First-principles data

Compound, System, Functional, Remark, Result
low-density SiO2 glass, "one Cl2 molecule, at one cell's lowest site, centred 3.13 Å from the nearest atom of the undisturbed glass, closest contact Cl to O 3.14 Å", r²SCAN+rVV10, not checked against measurements; the glass is a bond-switching model, "solution energy E_sol (gas-phase reference, negative = bound) -0.54 eV; change in zero-point energy on dissolution 0.02 eV"
glassy InGaZnO4, "one H2O molecule, at one cell's lowest site, centred 2.07 Å from the nearest atom of the undisturbed glass, closest contact H to O 1.62 Å", rev-vdW-DF2 on r²SCAN+rVV10 geometries, "not checked against measurements; a learned potential made the glass; for the intact gas, which may also react with the glass", "solution energy E_sol (gas-phase reference, negative = bound) -0.62 eV"
amorphous Si44N62H26 (a model of SiN:H at 20 at.% H concentration), "one He atom, at one cell's lowest site, centred 2.25 Å from the nearest atom of the undisturbed glass, closest contact He to H 2.29 Å", r²SCAN on r²SCAN+rVV10 geometries, not checked against measurements; the glass is a bond-switching model, "solution energy E_sol (gas-phase reference, negative = bound) 0.07 eV"
an extra La atom in hydrogenated amorphous silicon carbonitride (SiCN:H) with 39% H, "charge +2, Fermi level at mid-gap, mean over cells' lowest sites", HSE06 on r²SCAN geometries, not checked against measurements; the glass is a bond-switching model; the glass settled further in some cells, incorporation energy relative to an isolated La atom -2.82 eV